Simulation summary

Calculations on the reaction SiCl2CH3* → SiClCH3* + Cl* on Mo(110) with harmonic transition-state theory on r2SCAN+rVV10//rev-vdW-DF2 (remark: the same calculation in rev-vdW-DF2 missed its lab check on barriers; further bonds break past the saddle) yield a log10(kf/s⁻¹) at 200 °C of 12.6, a log10(kf/s⁻¹) at 300 °C of 12.7, a log10(kf/s⁻¹) at 400 °C of 12.7 and a log10 of the reverse rate constant in s⁻¹ at 300 °C, per site at unit coverages of 7.7. Calculations on the reaction H2* → 2 H* on Ru(0001) precovered with 2.9 tmm per nm² (1.02 nm² cell, tmm: trimethylenemethane) with harmonic transition-state theory on optB88-vdW//rev-vdW-DF2 (remark: the same calculation in rev-vdW-DF2 missed its lab check on clean surfaces' barriers; an adsorbed state may be short-lived) yield a log10(kf/s⁻¹) at 200 °C of 12.7, a log10(kf/s⁻¹) at 300 °C of 12.7 and a log10(kf/s⁻¹) at 400 °C of 12.8.